Computed values

Within r²SCAN+rVV10, a free-standing (011) film of 8 cation layers cut from polar orthorhombic (Pca21) ZrO2 (polar axis c, with 3 HCl taken up on each face per 38 Å² cell) (remark: not checked against measurements; it may have no barrier to the lower form; only metastable) is found to have an avg. OH–cation bond length (CN 2, positive polar face) of 2.15 angstrom, an average Bader charge of OH coordinated to 2 cations on the positively polarized surface of -0.72 e, an avg. OH–cation bond length (CN 3, positive polar face) of 2.25 angstrom and an average Bader charge of OH coordinated to 3 cations on the positively polarized surface of -0.68 e.
a freestanding HfO2 thin film with (111) surfaces and 5 cation layers derived from the cubic P-43m structure (H2O coverage of 2 per 44 Å² on each side) was studied in r²SCAN+rVV10 (remark: not checked against measurements; the film left that phase as it relaxed, and what it became depends on the search; sensitive to the arrangement of H), where its mean bond distance of OH bridging 2 cations on the side with the lower vacuum level equals 2.12 angstrom, its average Bader charge q(OH) at sites with 2 nearest-neighbour cations on the face of lower vacuum level equals -0.68 e, its mean bond distance of OH bridging 3 cations on the side with the lower vacuum level equals 2.31 angstrom and its average Bader charge q(OH) at sites with 3 nearest-neighbour cations on the face of lower vacuum level equals -0.68 e.
Within r²SCAN+rVV10, a free-standing (001) slab of monoclinic (P21/c) Hf0.5Zr0.5O2 with 6 cation layers (hafnium and zirconium occupying alternate planes, 1 HF added to each face of the 27 Å² cell) (remark: not checked against measurements; sensitive to the arrangement of H) is found to have a ⟨d(OH–cation)⟩ for OH shared by 2 cations (higher-vacuum-level surface) of 2.17 angstrom and an average Bader charge of OH bridging 2 cations on the termination with the higher vacuum level of -0.69 e.